| crystal | space group | functional | result |
|---|---|---|---|
| CeGaSe2 | P21/m, no. 11 | r2SCAN | average Bader volume per Ce atom 20.6 Å³; average Bader volume per Ga atom 18.4 Å³; average Bader volume per Se atom 29.5 Å³ |
| MgV4O10 | P-1 | r2SCAN+U | average Bader volume per Mg atom 4.8 Å³; average Bader volume per V atom 7.5 Å³; average Bader volume per O atom 15.3 Å³ |
| CoGaSn | F-43m, no. 216 | r2SCAN | average Bader volume per Co atom 14.6 Å³; average Bader volume per Ga atom 15.8 Å³; average Bader volume per Sn atom 20.3 Å³ |
| Y6C2PS3 | C2/m, no. 12 | r2SCAN | average Bader volume per Y atom 14.6 Å³; average Bader volume per C atom 21.6 Å³; average Bader volume per P atom 28.3 Å³; average Bader volume per S atom 27.3 Å³ |
| NbV4Ga | Cmmm, no. 65 | r2SCAN | average Bader volume per Nb atom 17.6 Å³; average Bader volume per V atom 13.1 Å³; average Bader volume per Ga atom 17.8 Å³ |
| SrYCuS3 | P21/m, no. 11 | r2SCAN | average Bader volume per Sr atom 18.8 Å³; average Bader volume per Y atom 14.2 Å³; average Bader volume per Cu atom 12.9 Å³; average Bader volume per S atom 29.8 Å³ |
| Ru2TiGa | P4/mmm, no. 123 | r2SCAN | average Bader volume per Ru atom 17.4 Å³; average Bader volume per Ti atom 8.9 Å³; average Bader volume per Ga atom 11.7 Å³ |
| K3ZnBr5 | I4/mcm | r2SCAN+rVV10 | average Bader volume per K atom 21.8 Å³; average Bader volume per Zn atom 13.3 Å³; average Bader volume per Br atom 40.1 Å³ |
| Ni2ZnAl | Fm-3m, no. 225 | r2SCAN | average Bader volume per Ni atom 14.7 Å³; average Bader volume per Zn atom 11.2 Å³; average Bader volume per Al atom 6.1 Å³ |
| Ca4Pd2Ag5 | P2/m, no. 10 | r2SCAN | average Bader volume per Ca atom 14.3 Å³; average Bader volume per Pd atom 26.6 Å³; average Bader volume per Ag atom 28.1 Å³ |
| Zr2BBr2 | R-3m, no. 166 | r2SCAN+rVV10 | average Bader volume per Zr atom 13.6 Å³; average Bader volume per B atom 17.8 Å³; average Bader volume per Br atom 30.1 Å³ |
| Ca8Pd2In | C2/m, no. 12 | r2SCAN | average Bader volume per Ca atom 19.5 Å³; average Bader volume per Pd atom 59.8 Å³; average Bader volume per In atom 71.6 Å³ |
| Rb2FeNpO6 | Fm-3m | r2SCAN+U | average Bader volume per Rb atom 19.7 Å³; average Bader volume per Fe atom 8.1 Å³; average Bader volume per Np atom 13.0 Å³; average Bader volume per O atom 13.0 Å³ |
| CsTl3Br8 | P-3m1, no. 164 | r2SCAN+rVV10 | average Bader volume per Cs atom 42.4 Å³; average Bader volume per Tl atom 27.3 Å³; average Bader volume per Br atom 43.6 Å³ |
| BaCo2Ga9 | P6/mmm, no. 191 | r2SCAN | average Bader volume per Ba atom 26.5 Å³; average Bader volume per Co atom 13.5 Å³; average Bader volume per Ga atom 17.4 Å³ |
| CuGaCl4 | Pna21, no. 33 | r2SCAN | average Bader volume per Cu atom 14.8 Å³; average Bader volume per Ga atom 11.0 Å³; average Bader volume per Cl atom 31.4 Å³ |
| LuVO4 (lutetium orthovanadate) | Cmcm, no. 63 | r2SCAN | average Bader volume per Lu atom 12.1 Å³; average Bader volume per V atom 7.6 Å³; average Bader volume per O atom 16.5 Å³ |
| MgCrAu14 | P4/mmm, no. 123 | r2SCAN | average Bader volume per Mg atom 5.5 Å³; average Bader volume per Cr atom 11.3 Å³; average Bader volume per Au atom 18.6 Å³ |
| Rb3Np(PO4)2 | P-3m1 | r2SCAN+U | average Bader volume per Rb atom 25.8 Å³; average Bader volume per Np atom 19.1 Å³; average Bader volume per P atom 2.8 Å³; average Bader volume per O atom 17.3 Å³ |
| TiSnSb | Fddd, no. 70 | r2SCAN | average Bader volume per Ti atom 12.0 Å³; average Bader volume per Sn atom 25.8 Å³; average Bader volume per Sb atom 27.6 Å³ |
| Li9Mg3(PO4)4F3 | P63 | r2SCAN | average Bader volume per Li atom 3.2 Å³; average Bader volume per Mg atom 4.5 Å³; average Bader volume per P atom 2.7 Å³; average Bader volume per O atom 15.7 Å³; average Bader volume per F atom 13.1 Å³ |
| KSbF4 | Pmmn, no. 59 | r2SCAN | average Bader volume per K atom 19.5 Å³; average Bader volume per Sb atom 21.1 Å³; average Bader volume per F atom 15.9 Å³ |
| Ti5In | P-62m, no. 189 | r2SCAN | average Bader volume per Ti atom 16.4 Å³; average Bader volume per In atom 25.5 Å³ |
| CsGaAl2Cl8 | R-3, no. 148 | r2SCAN+rVV10 | average Bader volume per Cs atom 37.1 Å³; average Bader volume per Ga atom 24.4 Å³; average Bader volume per Al atom 4.5 Å³; average Bader volume per Cl atom 34.4 Å³ |
| TbCoGa5 | P4/mmm | r2SCAN | average Bader volume per Tb atom 16.1 Å³; average Bader volume per Co atom 13.9 Å³; average Bader volume per Ga atom 17.7 Å³ |
| ZrTi3C2Sb2 | P3m1 | r2SCAN | average Bader volume per Zr atom 13.6 Å³; average Bader volume per Ti atom 9.8 Å³; average Bader volume per C atom 14.5 Å³; average Bader volume per Sb atom 26.7 Å³ |
| MnInMoF6 | P-31c, no. 163 | r2SCAN+U | average Bader volume per Mn atom 10.4 Å³; average Bader volume per In atom 30.7 Å³; average Bader volume per Mo atom 13.3 Å³; average Bader volume per F atom 16.6 Å³ |
| LaAuBi2 | P4/nmm | r2SCAN+rVV10 | average Bader volume per La atom 22.8 Å³; average Bader volume per Au atom 23.8 Å³; average Bader volume per Bi atom 32.0 Å³ |
| PbAl2Ti2O8 | P-3 | r2SCAN | average Bader volume per Pb atom 22.4 Å³; average Bader volume per Al atom 3.6 Å³; average Bader volume per Ti atom 8.4 Å³; average Bader volume per O atom 18.1 Å³ |
| Ta3FeAl2C | Fd-3m, no. 227 | r2SCAN | average Bader volume per Ta atom 15.1 Å³; average Bader volume per Fe atom 21.2 Å³; average Bader volume per Al atom 9.5 Å³; average Bader volume per C atom 11.3 Å³ |
| NaSr3PtO6 | R-3c | r2SCAN | average Bader volume per Na atom 8.0 Å³; average Bader volume per Sr atom 16.3 Å³; average Bader volume per Pt atom 11.5 Å³; average Bader volume per O atom 14.3 Å³ |
| TlCdGaF6 | Imma, no. 74 | r2SCAN | average Bader volume per Tl atom 31.3 Å³; average Bader volume per Cd atom 14.4 Å³; average Bader volume per Ga atom 6.3 Å³; average Bader volume per F atom 14.3 Å³ |